Calculated properties

According to LDA, VAu$_3$ (space group P6$_3$/mmc) (remark: not the ground state) has a net magnetization of 0.61 μB per atom.
According to LDA, Na$_2$HgMnCl$_6$ (space group R3) has a net magnetization of 0.50 μB per atom.
According to v2-sregTM, RuMnIr$_6$ (space group P4/mmm) has a net magnetization of 0.00 μB per atom.
According to TASK, Mo$_7$Ni (space group Im$\bar{3}$m) (lattice fixed to that of Ta$_7$Ni) has a net magnetization of 0.13 μB per atom.
According to PBEsol, MnAl$_2$Ga (space group P6$_3$/mmc) (ferromagnetic alignment) has a net magnetization of 0.28 μB per atom.
At the SCAN+rVV10 level, FeCu3 (space group Cmcm) shows a net magnetization of 0.00 μB per atom.
According to PBEsol, Fe$_2$WCSn (space group P4/mmm) (-1% biaxial strain parallel to (001)) has a net magnetization of 0.67 μB per atom.
According to HSE06, MnIrZn$_4$ (space group C2/m) (uniaxially strained by +0.5% along [100]) has a net magnetization of 0.00 μB per atom.
At the HSEsol level, NbMn$_2$Te$_6$ (space group C2/m) (+1.6% (010) biaxial strain, out-of-plane dimension fixed) shows a net magnetization of 0.77 μB per atom.
According to HSE12s, CsMnFeCl$_6$ (space group P312) (remark: not the ground state) has a net magnetization of 1.11 μB per atom.
At the MS-B86bl level, FeCoPd$_6$ (space group P4/mmm) shows a net magnetization of 0.92 μB per atom.
At the r²SCAN level, SrCuFe2F8 (space group Cmmm) shows a net magnetization of 0.75 μB per atom.